orthorhombic WMoS$_4$ [No. 38], $\mathrm{Mo_{i}}$
functional: r2SCAN+rVV10 with HSE06 band edges
ZPL energy for hole capture by the 0 charge state: 0.95 eV
relaxation energy E$_{rel}$ (hole capture, initial charge 0): 0.14 eV
avg. phonon energy (h⁺ capture at q = 0): 29 meV
HR factor S, lower limit (h⁺ capture, charge state 0): 4.8
classical barrier for nonradiative hole capture in charge state 0: 1.19 eV
emission maximum assuming radiative hole capture by a center of charge 0: 0.81 eV

BaZr4(PO4)6 [R-3], Cl on O's site, site 18f at 0.07 0.22 0.7
functional: r2SCAN with HSE06 band edges
ZPL energy for hole capture by the -1 charge state: 3.86 eV
relaxation energy E$_{rel}$ (hole capture, initial charge -1): 1.65 eV
avg. phonon energy (h⁺ capture at q = -1): 81 meV
HR factor S, lower limit (h⁺ capture, charge state -1): 20.4
classical barrier for nonradiative hole capture in charge state -1: 0.75 eV
emission maximum assuming radiative hole capture by a center of charge -1: 2.22 eV

zinc-blende InSb [F-43m], Sb on In's site
functional: r2SCAN+rVV10 with HSE06 band edges
remark: further charges may be stable
ZPL energy for electron capture by the +2 charge state: 0.21 eV
structural relaxation energy after a defect of charge +2 captures an electron: 0.12 eV
average phonon energy ⟨ħω⟩ for electron trapping at a defect of charge +2: 16 meV
lower bound on the electron–phonon coupling strength (Huang–Rhys S) for electron capture at defect charge +2: 7.7
classical ΔE$_b$ for nonradiative electron capture at charge +2: 0.01 eV

monoclinic MgPSeS$_2$ [No. 12], $\mathrm{Br_{S}}$
functional: r2SCAN+rVV10 with HSE06 band edges
ZPL energy for electron capture by the +1 charge state: 1.83 eV
structural relaxation energy after a defect of charge +1 captures an electron: 1.07 eV
average phonon energy ⟨ħω⟩ for electron trapping at a defect of charge +1: 27 meV
lower bound on the electron–phonon coupling strength (Huang–Rhys S) for electron capture at defect charge +1: 40.5
classical ΔE$_b$ for nonradiative electron capture at charge +1: 0.13 eV
luminescence band maximum for radiative capture of an electron by the defect with charge +1: 0.75 eV